Simulation summary

When CdGe₂I₆ [P3̄m1, no. 164] is calculated with GLLB-SC, the CBM effective mass is 0.68 m_0.

We ran DFT-PBE on LuGaO₃ [C2/m, no. 12] and found that its CBM effective mass is 0.35 m_0.

When HZO [P2₁/m, no. 11] (-1.6% biaxial strain in the (001) plane) is calculated with DFT-PBEsol, the CBM effective mass is 0.78 m_0.

When LiBiO3 [R-3] is calculated with DFT-PBE, the CBM effective mass is 0.36 m_0.

We ran DFT-PBEsol on Cd4S3Te [Cm] (at 4 GPa) (remark: doubtful: it relaxed to a cell whose proportions differ from the given one's by over 8%) and found that its CBM effective mass is 0.11 m_0.

When sodium hydrogen sulfate [P2₁/c, no. 14] (+2.4% shear strain between [100] and [010]) is calculated with DFT-r2SCAN, the CBM effective mass is 0.55 m_0.

We ran DFT-PBEsol on β-Ge3N4 [P63/m] and found that its CBM effective mass is 0.25 m_0.

When GeTiO₄ [Pmn2₁, no. 31] (on the lattice of GeSiO4) is calculated with DFT-PBEsol, the CBM effective mass is 1.10 m_0.

We ran DFT-r2SCAN on BaSrZrPbO₆ [Pmm2, no. 25] and found that its CBM effective mass is 0.32 m_0.

We ran PBE+D3(BJ) on GaAl₂B₃N₆ [Cm, no. 8] (+1.5% uniaxial strain along [010], other dimensions held) and found that its CBM effective mass is 0.58 m_0.

When Sr₂OTe [R3̄m, no. 166] is calculated with DFT-PBE (remark: doubtful), the CBM effective mass is 0.29 m_0.

We ran DFT-PBE on a free-standing 2D crystal of HfSnSeS₃ (+1.6% uniaxial strain in its plane, at right angles to a shortest lattice vector, other dimensions held) (remark: doubtful: the gap is so narrow that the bands may be inverted) and found that its CBM effective mass is 0.37 m_0.

When PbSi₂N₄ [P2₁/m, no. 11] is calculated with RPBE, the CBM effective mass is 0.42 m_0.

We ran DFT-PBE on GeSi5 [P3m1] (-1% biaxial strain in the (0001) plane) and found that its CBM effective mass is 0.30 m_0.

When BaSrHf2O6 [P4/mmm] (+0.8% biaxial strain in the (110) plane) is calculated with RPBE, the CBM effective mass is 0.50 m_0.

When Pb₂BiNbO₆ [Amm2, no. 38] (on the lattice of Ba2BiNbO6) is calculated with DFT-PBEsol, the CBM effective mass is 0.53 m_0.

We ran DFT-PBE on CSi2O6 [C2] and found that its CBM effective mass is 0.53 m_0.

We ran LAK on Pb₅SSe₂Te₂ [R3m, no. 160] (-1.2% biaxial strain in the (0001) plane) and found that its CBM effective mass is 0.17 m_0.

We ran DFT-PBE on Te2V2O9 [Fdd2] (-1% biaxial strain in the (001) plane) and found that its CBM effective mass is 8.49 m_0.

When SnHfSi₂O₈ [Imm2, no. 44] (+1.6% biaxial strain in the (001) plane) is calculated with DFT-PBEsol, the CBM effective mass is 0.33 m_0.

We ran GLLB-SC on MoSSe [P6̄m2, no. 187] (+1% biaxial strain in the (0001) plane) and found that its CBM effective mass is 0.62 m_0.

When hexagonal gadolinia [P3̄m1, no. 164] (-1% uniaxial strain along [11-20]) is calculated with DFT-PBEsol (remark: doubtful), the CBM effective mass is 3.15 m_0.

When Li₁₆Nb₂N₈O [R3̄, no. 148] (+0.8% biaxial strain in the (0001) plane) is calculated with DFT-PBE, the CBM effective mass is 1.02 m_0.

When Rb₂SBr₃I₃ [R3m, no. 160] (+3% shear strain between [0001] and [1-100]) is calculated with DFT (LDA) (remark: doubtful), the CBM effective mass is 0.22 m_0.

We ran DFT-PBE on PbGeSi₂O₈ [P3, no. 143] and found that its CBM effective mass is 0.85 m_0.

We ran DFT-PBE on GeSi₂N₄ [Pm, no. 6] (+1.6% biaxial strain in the (001) plane) and found that its CBM effective mass is 0.39 m_0.

When BaHfSi₃O₉ [P6̄c2, no. 188] (-0.8% biaxial strain in the (0001) plane) is calculated with DFT-r2SCAN, the CBM effective mass is 0.59 m_0.

We ran r2SCAN+rVV10 on W₄S₅Te₃ [Pm, no. 6] (remark: doubtful) and found that its CBM effective mass is 0.77 m_0.

We ran PBE+D3(BJ) on Mo₂S₃Te [P3m1, no. 156] (-3% biaxial strain in the (0001) plane) and found that its CBM effective mass is 0.51 m_0.

When HfSnS4 [Pc] is calculated with DFT-PBEsol (remark: doubtful: the gap is so narrow that the bands may be inverted), the CBM effective mass is 0.53 m_0.

When SnSi3S8 [C2] is calculated with PW91, the CBM effective mass is 0.61 m_0.

When cubic BTO (+1.8% shear strain between [110] and [001]) is calculated with DFT-PBE, the CBM effective mass is 0.61 m_0. Experiment gives BaTiO3 (P4mm) an electron mass of 6.5 m_e (n-type).